DFT results

Compound	Space group	Case	Method	Theoretical band gap in the photodiode [eV]
TiSi39C40	Cm	wavelength: 355, thickness: 2000, diameter: 80, bias: 5, gap: HSE06, bands: semilocal	HSE06, without spin-orbit coupling	2.91